Ti2RuGe2 (P4/mbm)
functional: r2SCAN
mean Bader basin volume V_Bader of Ti: 10.7 Å³
mean Bader basin volume V_Bader of Ru: 20.1 Å³
mean Bader basin volume V_Bader of Ge: 17.7 Å³

cubic K2Sn2O3
functional: r2SCAN
mean Bader basin volume V_Bader of K: 19.8 Å³
mean Bader basin volume V_Bader of Sn: 28.1 Å³
mean Bader basin volume V_Bader of O: 16.8 Å³

orthorhombic ordered Ag7In0.5Al0.5 (Amm2, No. 38)
functional: r2SCAN
mean Bader basin volume V_Bader of Ag: 17.7 Å³
mean Bader basin volume V_Bader of In: 18.5 Å³
mean Bader basin volume V_Bader of Al: 13.1 Å³

Cs2SiSeS2 (C2/m)
functional: r2SCAN+rVV10
mean Bader basin volume V_Bader of Cs: 39.4 Å³
mean Bader basin volume V_Bader of Si: 6.7 Å³
mean Bader basin volume V_Bader of Se: 43.7 Å³
mean Bader basin volume V_Bader of S: 37.0 Å³

orthorhombic La3Fe2Cu2Si4 (Immm, No. 71)
functional: r2SCAN
mean Bader basin volume V_Bader of La: 21.8 Å³
mean Bader basin volume V_Bader of Fe: 14.2 Å³
mean Bader basin volume V_Bader of Cu: 18.1 Å³
mean Bader basin volume V_Bader of Si: 20.9 Å³

tetragonal RuAl3 (P4_2/mnm, No. 136)
functional: r2SCAN
mean Bader basin volume V_Bader of Ru: 40.3 Å³
mean Bader basin volume V_Bader of Al: 9.6 Å³

orthorhombic Bi2InO5 (Pnma, No. 62)
functional: r2SCAN
mean Bader basin volume V_Bader of Bi: 17.4 Å³
mean Bader basin volume V_Bader of In: 12.9 Å³
mean Bader basin volume V_Bader of O: 14.2 Å³

monoclinic Tl3CeSc2S6 (C2/m, No. 12)
functional: r2SCAN+rVV10
mean Bader basin volume V_Bader of Tl: 28.7 Å³
mean Bader basin volume V_Bader of Ce: 19.8 Å³
mean Bader basin volume V_Bader of Sc: 10.4 Å³
mean Bader basin volume V_Bader of S: 28.1 Å³

triclinic Pd7Ag4Au (P-1, No. 2)
functional: r2SCAN
mean Bader basin volume V_Bader of Pd: 15.9 Å³
mean Bader basin volume V_Bader of Ag: 15.4 Å³
mean Bader basin volume V_Bader of Au: 17.6 Å³

triclinic PtAg4Au7 (P-1, No. 2)
functional: r2SCAN
mean Bader basin volume V_Bader of Pt: 18.2 Å³
mean Bader basin volume V_Bader of Ag: 15.4 Å³
mean Bader basin volume V_Bader of Au: 18.0 Å³

orthorhombic Ba2Ir3Sn5 (Ibam, No. 72)
functional: r2SCAN
mean Bader basin volume V_Bader of Ba: 25.0 Å³
mean Bader basin volume V_Bader of Ir: 26.5 Å³
mean Bader basin volume V_Bader of Sn: 22.8 Å³

trigonal Fe(CO3)2 (P-3, No. 147)
functional: r2SCAN+U+rVV10
mean Bader basin volume V_Bader of Fe: 7.3 Å³
mean Bader basin volume V_Bader of C: 2.8 Å³
mean Bader basin volume V_Bader of O: 13.2 Å³